Computed values

With HSEsol, we obtain for Pb15Te16Zn (Im-3m) a calculated band gap Eg of 0.6 eV.
With r²SCAN, we obtain for the (102) surface of ZrVFe (Amm2) a surface energy of 2.4 J/m2.
With r2SCAN+U, we obtain for indium orthovanadate-III a calculated smallest direct band-gap energy Eg,dir of 3.62 eV.
Calculations on orthorhombic beryllium silicon nitride with derived from a search for surface states (r2SCAN) (remark: may differ on a face or cut of like energy) yield a bulk bandgap retention at the surface with a semilocal functional of 72 %.
With r2SCAN+rVV10, we obtain for Ga15Ge4PdSb8Te4(3 1 1) (Cm) a surface energy of 0.7 J/m2.
Calculations on PtSi2Zr2 (Immm) with r²SCAN yield a formation energy per atom of -1.1 eV per atom.
With r2SCAN+rVV10, we obtain for NdCoH6 (R-3m) (remark: 4f moments left out) a net spin moment of 0.0 μB per atom.
With QSGW with the vertex, we obtain for AgGaTe2 (silver gallium ditelluride) (I-42d) a vertex-corrected QSGW band gap of 1.50 eV and an Eg^dir (QSGW + vertex) of 1.50 eV. Experiment gives it a band gap of 1.32 eV (chalcopyrite, 298 K, direct) and a band gap of 1.35 eV (chalcopyrite).
Calculations on GaIn3Rh4(1 0 4) (P4/mmm) with RPBE (remark: on (104), nearest to Rh) yield a RPBE energy barrier for dissociative chemisorption of O2(g) of 0.01 eV.
Calculations on GeLa4Te3(2 0 1) (Cmmm) with r²SCAN (remark: on (201), next to Ge and La) yield a kinetic barrier to dissociative adsorption of N2 gas with the r2SCAN meta-GGA of 0.69 eV and a N2 dissociated-state energy with the fragments next to each other (r2SCAN meta-GGA) of -1.50 eV.
With r²SCAN, we obtain for La2(CN2)3 (C2/c) an elastic shear modulus of 27 GPa and a modulus of elasticity of 73 GPa.
Calculations on the (1 0 0) surface plane of jacobsite (manganous ferrite) with r2SCAN+U+rVV10 (remark: may be polar) yield a surface energy of 1.7 J/m2.
With RPBE, we obtain for the (100) surface of Bi5S8 (F-43m) (remark: relaxed again to a volume 9% larger than its try's) a DFT-RPBE NH3 adsorption energy of -0.28 eV.
With r²SCAN, we obtain for GeO5Sr3 (I4/mcm) a net spin moment of 0.0 μB per atom.
Calculations on hexagonal dilithium peroxide(10-10) (P63/mmc) with r²SCAN yield a surface energy of 0.7 J/m2.
With r²SCAN, we obtain for Ag3As2Sr (C2/m) an elastic shear modulus of 24 GPa and a modulus of elasticity of 64 GPa.
Calculations on rhombohedral tetraaluminium tricarbide with HISS yield a calculated HISS band gap of 2.60 eV and a calculated HISS minimum direct gap minus fundamental gap of 0.79 eV. Measurements on it find a band gap of 3.0 eV (approximate value).
With r²SCAN, we obtain for RbK3(TeO3)2 (P-3) an electron polaron level below the CBM of 1.60 eV, an electron self-trapping energy of 0.57 eV and a Te-centered electron polaron level depth of 1.60 eV.
Calculations on InMgTm (P-62m) with r²SCAN yield a mass density of 6.96 g/cm3, a decomposition energy ΔEd (compound minus competing phases) of -80 meV/atom and a density of states at the Fermi level of 0.13 per eV per atom.
Calculations on CN2Sc6(2 0 -1) (C2/m) with r²SCAN (remark: on (20−1), nearest to Sc) yield a kinetic barrier to dissociative adsorption of H2 gas with the r2SCAN meta-GGA of 0.2 eV and a transition-state energy ETS for dissociative adsorption of H2 (r²SCAN) of 0.20 eV.
With HSE, we obtain for K2TeBr2Cl4 (I4/m) a calculated smallest direct band-gap energy Eg,dir of 3.34 eV.
With r²SCAN, we obtain for sulvanite-type copper niobium selenide(1 0 0) a surface energy of 0.5 J/m2.
Calculations on AsIn2Sb(0 0 1) (I-42d) with r2SCAN+rVV10 yield a surface energy of 0.8 J/m2.
Calculations on GeIn5 (Cmmm) with r2SCAN+rVV10 yield a mass density of 7.19 g/cm3, a decomposition energy ΔEd (compound minus competing phases) of 98 meV/atom, a cohesive energy per atom of 2.78 eV per atom and a density of states at the Fermi level of 0.43 per eV per atom.
With r²SCAN, we obtain for the (001) surface of Ti4Ta2Nb5 (P-1) a surface energy of 2.2 J/m2.
Calculations on Bi2NiO6 (P321) with r2SCAN+rVV10 yield a mass density of 8.45 g/cm3, a decomposition energy ΔEd (compound minus competing phases) of 33 meV/atom and a cohesive energy per atom of 4.08 eV per atom.
Calculations on a neutral O vacancy in Hf3SnO8 (P2) (O-rich) with r²SCAN yield a formation enthalpy of 4.7 eV.
With r²SCAN, we obtain for MgS14Si2Y6 (P3) a mass density of 3.68 g/cm3, a decomposition energy ΔEd (compound minus competing phases) of -4 meV/atom and a cohesive energy per atom of 5.28 eV per atom. In experiments on MgS14Si2Y6 (hexagonal, P63), the density is 3.745 g/cm³ (single crystal, calculated from X-ray cell).
Calculations on S5Sc6 (C2/m) with r2SCAN+rVV10 yield a crystal elongation from the Wulff construction of 1, an equilibrium morphology flatness of 1.001, a percentage area of the main crystallographic form in the equilibrium habit of 67 %, a mean surface energy of the equilibrium morphology of 0.88 J/m2, a formation energy at a particle size of 5 nm of -1.813 eV per atom and an equilibrium morphology sphericity of 0.81.
With RPBE, we obtain for O8SiZr3 (I-42m) (compare: elements) a RPBE equilibrium volume of 11.20 A^3/atom and a RPBE formation energy of -3.014 eV per atom.
With r²SCAN, we obtain for Ni3Y4Zn(1 0 0) (Pm) (no spin) a surface energy of 1.2 J/m2.
With PET-MAD, we obtain for GeO8Zr3(0 0 1) (I-42m) an E_ads(H2O, molecular) (MLIP energies and geometries) of -1.21 eV.